transition-state theory on r2SCAN+rVV10 run on bare Mo(110) slab, MoO2Cl2 adsorbed on a full inhibitor layer of 1,3-dimethylimidazol-2-ylidene (bound by IMe → C5H7N2* + ½ H2; 2.6 per nm²), less one molecule per cell,, lateral cell area: 1.54 nm² (remark: not checked against measurements; its electronic state is in doubt; with estimated vibrations) finished: Arrhenius activation energy of molecular desorption (400 °C) = 5.19 eV, log10 of the prefactor of molecular desorption in s⁻¹ (400 °C) = 18.2, log10 of the rate constant of molecular desorption in s⁻¹ (250 °C) = -31.9, log10 of the rate constant of molecular desorption in s⁻¹ (400 °C) = -20.7, log10 of the rate constant of molecular desorption in s⁻¹ (550 °C) = -13.6
HSE06 ΔSCF on r2SCAN geometries run on amorphous phase of In-Ga-Zn-O with 3:1:2 cation stoichiometry, O atom (neighbours Ga at 1.89 Å (which has 4 O), Zn at 1.95 Å (4 O), Ga at 1.95 Å (5 O); 2.87 Å from the defect) at an O vacancy (charge +2; the missing O was bonded to 1 In, 1 Ga and 2 Zn; nearest metals Zn at 2.6 Å, Zn at 2.9 Å, Ga at 3.1 Å, In at 3.1 Å and In at 3.4 Å) (remark: not checked against measurements; a learned potential made the glass; includes a lasting rearrangement of the glass; without the cell's charged background, about 0.2 eV higher per unit of positive charge) finished: core-level O 1s binding-energy shift (relative to its element's mean in the defect-free film) = 0.05 eV
RPBE run on Mg2Ni3Si (space group R-3m) (remark: not checked against measurements) finished: electron-phonon coupling constant λ = 0.146, transport electron-phonon coupling constant λ_tr (along a) = 0.164, transport electron-phonon coupling constant λ_tr (along c) = 0.169, logarithmic average phonon energy ω_log = 21.4 meV
HSE06 run on Ag on Pd's site beside a vacancy of Se in free-standing monolayer PdSe2 (pentagonal) (remark: not checked against measurements) finished: binding energy (positive if they attract) (between neutral defects) = 0.67 eV
LAK on r2SCAN+rVV10 geometries run on 2H-phase WS2 (P63/mmc) with 3.12% Nb-for-W substitution (dopant concentration 5.7×10²⁰ cm⁻³), non-SOC calculation, bulk layered phase, ordered array of charge-neutral dopants, undoped lattice constants from r2SCAN+rVV10 (remark: not checked against measurements) finished: number of free holes per dopant = 1
HISS run on model 2 of the SiO2/Si(001) interface, Si dangling bond (backed by three Si, a centre of the Pb family) near the interface, 1.2 Å into the Si from interface 2, total charge 0, reaction: Si-H + HF → Si-F + H2 (remark: one path at one site in one model; the products have a lower arrangement; not checked against measurements) finished: energy of the final state relative to the neutral passivated site alone and HF in the gas = -0.19 eV
PBEsol at r2SCAN's lattice run on alpha-quartz SiO2 (space group P3221), B on Si's site next to interstitial Cu, charge 0, C1 symmetry finished: mean distance from B to 2 O neighbours (for the defect's B) = 1.430 Å
r2SCAN ΔSCF run on 4H-silicon carbide, V_C–V_C pair, 4H polytype, charge -2, on the C site with 4 Si at 1.89 Å, atom: C with 4 Si at 1.84 to 1.89 Å, 3.2 Å from the defect (remark: such values missed their lab check) finished: core-level C 1s binding-energy shift (relative to the same site in the perfect crystal) = -1.13 eV, core-level C 1s binding-energy shift (relative to the mean over C's sites in the perfect crystal) = -1.16 eV, initial-state part of the C 1s shift (relative to the same site in the perfect crystal) = -1.03 eV, final-state (screening) part of the C 1s shift (relative to the same site in the perfect crystal) = -0.10 eV
r2SCAN+rVV10 run on an O dangling bond (backed by two Al) near the interface of amorphous Al2O3 on monolayer MoS2, 2.1 Å into the amorphous Al2O3 from interface 2 (remark: one site in one model; shallow levels aren't counted) finished: stable charge across the gap of monolayer MoS2 = -1 e
r2SCAN+rVV10 run on H-containing amorphous SiBCN (8 at.% H, simulated as Si28B24N54C8H10), one N2 molecule, at rest in the lowest-energy site of one cell, centered 3.14 Å from the nearest atom of the pristine glass, shortest contact N–H 2.78 Å (remark: the glass is a bond-switching model; for the intact gas, which may also react with the glass) finished: harmonic wavenumber of the guest with the glass held still (highest mode) = 2490 cm-1, harmonic wavenumber of the guest with the glass held still (2nd highest mode) = 120 cm-1, harmonic wavenumber of the guest with the glass held still (3rd highest mode) = 100 cm-1, harmonic wavenumber of the guest with the glass held still (4th highest mode) = 100 cm-1, harmonic wavenumber of the guest with the glass held still (5th highest mode) = 50 cm-1, harmonic wavenumber of the guest with the glass held still (6th highest mode) = 30 cm-1
r2SCAN-D4//ωB97X-D3(BJ) run on gas-phase dissociation Ru(CO)2(PMe3) → Ru(CO)2 + PMe3 (remark: not checked against measurements) finished: bond dissociation energy at 0 K = 1.98 eV
PBEsol ΔSCF on r2SCAN geometries run on HZO (space group Pc, #7), Si_Hf–Si_Hf pair, polar orthorhombic phase, Hf and Zr in alternate (001) planes, charge 0, atom: Si with 5 O at 1.70 to 1.87 Å, part of the defect (remark: such values missed their lab check; the frozen core may make Si's shifts 10 to 20% too large) finished: core-level Si 2p binding-energy shift (relative to Si on Hf's site at charge 0) = -0.21 eV
a collision-limit estimate on r2SCAN-D4//PBE0-D3(BJ) with Lindemann falloff run on the gas-phase reaction Al(iPr-amd)(CH3)2 → Al(iPr-amd)(CH3) + CH3, iPr-amd: N,N'-diisopropylacetamidinate (remark: not checked against measurements) finished: log10 of an upper bound on the rate constant in s⁻¹ (300 °C, in 100 Pa of N2) = -12.1
harmonic transition-state theory on rev-vdW-DF2 run on reaction Ru(Cp)* + H* → Ru* + CpH* on Al-terminated RuAl(100) (remark: this method missed its lab check on barriers; the path may rise further; only an estimate, as no saddle converged) finished: log10 of the forward rate constant in s⁻¹ (200 °C, per site at unit coverages) = -11.5, log10 of the forward rate constant in s⁻¹ (300 °C, per site at unit coverages) = -7.0, log10 of the forward rate constant in s⁻¹ (400 °C, per site at unit coverages) = -3.8, log10 of the backward rate constant in s⁻¹ (300 °C, per site at unit coverages) = 7.4
HSE06 run on monoclinic zirconia, Mo_i defect (remark: a lower state may be missing; less sure for a partly filled d or f shell; an unsure finite-size correction; the host's gap may be too narrow; this method missed its lab check) finished: transition level above valence band (+6/+5) = 0.54 eV, transition level below conduction band (+6/+5) = 4.73 eV
r2SCAN+rVV10 run on amorphous Ta3N5, one H2O molecule, at one cell's lowest site, centred 2.36 Å from the nearest atom of the undisturbed glass, closest contact H to N 1.85 Å (remark: not checked against measurements; a learned potential made the glass; bonds of the glass change; for the intact gas, which may also react with the glass) finished: solution energy (from the free gas, negative if bound) = -0.64 eV, zero-point correction to the solution energy = 0.11 eV
LDA on r2SCAN+rVV10 geometries run on Y dopant on the Zr site at the 180° (100) domain wall in orthorhombic Pca2_1 ZrO2, tetragonal motif maintained across the boundary, polar layers not offset, defect with charge -1 at (0, 0, 0) in the paraelectric parent cell, 51 Å² of boundary per defect (remark: not checked against measurements; uncorrected for its images' field, which can attract the wall) finished: size of its energy difference between the two domains = 0.003 eV
ωB97M(2)//ωB97M-V run on gas-phase reaction Hf(OEt)4 → HfH(OEt)3 + MeCHO (remark: not checked against measurements; the saddle lies below the separated products) finished: activation enthalpy at 298 K (one step) = 201.1 kJ/mol
r2SCAN+rVV10 run on wurtzite Al0.67Sc0.33N alloyed with Ga at 33.3% of the cation sites, zero stress, one Sc16Al16Ga16N48 SQS supercell, coherent switching path through the planar layered-hexagonal structure (remark: not checked against measurements) finished: switching barrier = 149.6 meV per formula unit, energy of the reversed state relative to the start, with the dopants left in place = 0.6 meV per formula unit
transition-state theory on rev-vdW-DF2//r2SCAN+rVV10 run on AlN(0001) with θ(NH2) = 0.75 and θ(NH3) = 0.25 per top-layer Al atom, reaction N-H* + SiMe2(NMe2)2 → N-SiMe2(NMe2)* + HNMe2 (SiMe2(NMe2)2 = bis(dimethylamino)dimethylsilane), 1.00 nm² surface unit cell, gas-phase pressure of 10 Pa (remark: this method missed its lab check on sticking probabilities; includes a surface proton's move; the polar slab has an unscreened field) finished: log10 of the net rate per site in s⁻¹, ignoring competing reactions (150 °C) = -29.3, log10 of the net rate per site in s⁻¹, ignoring competing reactions (250 °C) = -24.6, log10 of the net rate per site in s⁻¹, ignoring competing reactions (350 °C) = -21.4, log10 of the net rate per site in s⁻¹, ignoring competing reactions (450 °C) = -19.1
CCSD(T)//ωB97X-D3(BJ) run on gas-phase dissociation OiPr → Me2CO + H, parent molecule: isopropoxyl radical (remark: not checked against measurements) finished: bond dissociation energy at 0 K = 0.43 eV
ωB97M-V/C-PCM//B3LYP-D4 run on Si–O bond cleavage in Si(OSiH3)F2-OSiH3 (a cluster model of SiO2) by H2O2 in aqueous solution with the reagent's O–O bond left intact, associative attack at 1 molar etchant, with 3 more water molecules included explicitly (remark: this method missed its lab check) finished: Gibbs energy of the reactant complex relative to the separated reactants (25 °C) = 30.3 kJ/mol, Gibbs energy of the intermediate relative to the separated reactants (adduct, 25 °C) = 65.6 kJ/mol, Gibbs energy of the second transition state relative to the separated reactants (Si-O breaks and H transfer, 25 °C) = 75.5 kJ/mol, Gibbs energy of the product complex relative to the separated reactants (25 °C) = 62.5 kJ/mol
r2SCAN+rVV10 run on monoclinic arsenic triselenide, Sn_Se defect, 4e Wyckoff site, 2 As neighbours, mean distance 2.41 Å finished: distance from the Sn atom to its nearest neighbour, Se (charge +2) = 2.79 Å, displacement of the Sn atom from the lattice site (charge +2) = 1.68 Å, distance from the Sn atom to its nearest neighbour, As (charge +1) = 2.76 Å, displacement of the Sn atom from the lattice site (charge +1) = 0.68 Å, distance from the Sn atom to its nearest neighbour, As (charge 0) = 2.77 Å, displacement of the Sn atom from the lattice site (charge 0) = 0.68 Å
r²SCAN run on amorphous In-Ga-Zn oxide (In:Ga:Zn = 4:2:3), Ga atom (bonded to 5 O; 3.25 Å from the defect) at an O vacancy holding one H (charge +1; as H on metal; the missing O was bonded to 2 In and 1 Ga; nearest metals Ga at 1.7 Å, In at 2.2 Å, In at 2.3 Å, Zn at 2.7 Å and Zn at 3.5 Å) (remark: such values missed their lab check; a learned potential made the glass) finished: quadrupole coupling C_Q of ⁷¹Ga = 10.4 MHz, field-gradient asymmetry η = 0.72